First-principles data

At the r²SCAN level, AlAu3La2 (space group Pmm2) shows a La 5d partial density of states at the Fermi level per eV per La atom of 0.94, a La 4f partial density of states at the Fermi level per eV per La atom of 0.12, an Au 5d partial density of states at the Fermi level per eV per Au atom of 0.060 and an Al 3p partial density of states at the Fermi level per eV per Al atom of 0.62. According to r²SCAN, Ga5YLa4 (space group P4/mmm) has a La 5d partial density of states at the Fermi level per eV per La atom of 0.54, a La 4f partial density of states at the Fermi level per eV per La atom of 0.074, an Y 4d partial density of states at the Fermi level per eV per Y atom of 0.40, a Ga 4s partial density of states at the Fermi level per eV per Ga atom of 0.039 and a Ga 4p partial density of states at the Fermi level per eV per Ga atom of 0.26. According to r²SCAN, EuCe2S2F4 (space group I4/mmm) has a Ce 5d partial density of states at the Fermi level per eV per Ce atom of 0.14, a Ce 4f partial density of states at the Fermi level per eV per Ce atom of 1.10, a Eu 5d partial density of states at the Fermi level per eV per Eu atom of 0.004, a Eu 4f partial density of states at the Fermi level per eV per Eu atom of 4.73, a S 3p partial density of states at the Fermi level per eV per S atom of 0.007 and a F 2p partial density of states at the Fermi level per eV per F atom of 0.022. At the r2SCAN+rVV10 level, La4BiAsSe2 (space group P2/m) shows a La 5d partial density of states at the Fermi level per eV per La atom of 0.62, a La 4f partial density of states at the Fermi level per eV per La atom of 0.12, a Bi 6s partial density of states at the Fermi level per eV per Bi atom of 0.001, a Bi 6p partial density of states at the Fermi level per eV per Bi atom of 0.11, an As 4s partial density of states at the Fermi level per eV per As atom of 0.002 and an As 4p partial density of states at the Fermi level per eV per As atom of 0.071. At the r²SCAN level, AgCuCa2 (space group P4/mmm) shows a Ca 3d partial density of states at the Fermi level per eV per Ca atom of 0.81, a Cu 3d partial density of states at the Fermi level per eV per Cu atom of 0.063 and an Ag 4d partial density of states at the Fermi level per eV per Ag atom of 0.031. At the r²SCAN level, IrY2Si2 (space group C2/m) shows an Y 4d partial density of states at the Fermi level per eV per Y atom of 0.45, an Ir 5d partial density of states at the Fermi level per eV per Ir atom of 0.42 and a Si 3p partial density of states at the Fermi level per eV per Si atom of 0.17. At the r²SCAN level, Sr3Ag9In2 (space group Immm) shows a Sr 4d partial density of states at the Fermi level per eV per Sr atom of 0.52, an Ag 4d partial density of states at the Fermi level per eV per Ag atom of 0.040, an In 5s partial density of states at the Fermi level per eV per In atom of 0.072 and an In 5p partial density of states at the Fermi level per eV per In atom of 0.98. At the r²SCAN level, MnVCAs (space group P-3m1) shows a V 3d partial density of states at the Fermi level per eV per V atom of 0.64, a Mn 3d partial density of states at the Fermi level per eV per Mn atom of 0.43, a C 2p partial density of states at the Fermi level per eV per C atom of 0.081, an As 4s partial density of states at the Fermi level per eV per As atom of 0.022 and an As 4p partial density of states at the Fermi level per eV per As atom of 0.16.